DFT results

Formula	Symmetry	System	Theory	Volume [Å³/atom]
WSi2C3	P3m1	at 6 GPa	MACE-MPA-0 (machine-learned potential)	10.8